Pt5Pd2Zn [I4/mmm], +2.4% biaxial strain in the (100) plane by SOGGA11 -> density of states within about 0.2 eV of the Fermi level 1.018 states/eV per atom
Ba3Sn2Ge2 [Immm], on the lattice of Ba3Ga2Ge2 by GGA-PBEsol -> density of states within about 0.2 eV of the Fermi level 0.540 states/eV per atom
PdAuAg2In6 [P2], on the lattice of PdAuAg2Sn6 by SCAN+rVV10 -> density of states within about 0.2 eV of the Fermi level 0.385 states/eV per atom
MnNi3S4 [P-43m] by r²SCAN -> density of states within about 0.2 eV of the Fermi level 0.505 states/eV per atom, shear modulus (Hill average) 35.75 GPa, Young's modulus (Hill average) 92.62 GPa, elastic constant C11 147.2 GPa, elastic constant C12 39.57 GPa, elastic constant C44 27.04 GPa
La3O [R-3c] by GGA-PBEsol -> density of states within about 0.2 eV of the Fermi level 1.274 states/eV per atom
Ta7Ni [I4/mmm] by WC -> density of states within about 0.2 eV of the Fermi level 0.739 states/eV per atom
TaNbS [P4mm] by LDA -> density of states within about 0.2 eV of the Fermi level 0.586 states/eV per atom
EuMg5 [Cmmm] by GGA-PBEsol (remark: not the ground state; doubtful) -> density of states within about 0.2 eV of the Fermi level 0.953 states/eV per atom
TiWGe [P4/nmm] by mBEEF -> density of states within about 0.2 eV of the Fermi level 0.687 states/eV per atom
Rh2NiCuAl4 [Amm2] by GGA-PBEsol -> density of states within about 0.2 eV of the Fermi level 0.381 states/eV per atom, shear modulus (Hill average) 78.54 GPa, Young's modulus (Hill average) 205.7 GPa, Poisson's ratio (Hill average) 0.310, longitudinal speed of sound in a polycrystal 6.344 km/s, transverse speed of sound in a polycrystal 3.331 km/s
LaTa2Sn2 [I4/mmm] by r²SCAN -> density of states within about 0.2 eV of the Fermi level 0.319 states/eV per atom
Sc2CoRh3Sn2 [Fmmm], -1.5% uniaxial strain along [100] by HSE12s -> density of states within about 0.2 eV of the Fermi level 0.392 states/eV per atom
Pd6NiAg [P4/mmm], +1% uniaxial strain along [001], other dimensions held by GGA-PBEsol -> density of states within about 0.2 eV of the Fermi level 1.547 states/eV per atom, spin polarisation near the Fermi level -40.32 %, largest spin moment on one atom 0.770 μB, orbital moment of the most magnetic element 0.098 μB, energy relative to the unstrained cell 1.055 meV/atom, uniaxial stress, positive in tension 2.324 GPa
V2Mn3CoSn2 [R3m] by LDA (remark: doubtful: the average over energy may be far from the value at the Fermi level itself, and can even change the other way) -> density of states within about 0.2 eV of the Fermi level 0.516 states/eV per atom
SrPd5Ga2 [Immm], -2.4% biaxial strain in the (100) plane by HSE -> density of states within about 0.2 eV of the Fermi level 0.218 states/eV per atom, energy relative to the unstrained cell 12.01 meV/atom, mean in-plane stress, positive in tension -4.638 GPa
Co4NiPt4Cu [Cm], at 4.5 GPa by HSE12s -> density of states within about 0.2 eV of the Fermi level 0.320 states/eV per atom, spin polarisation near the Fermi level -21.26 %, largest spin moment on one atom 2.494 μB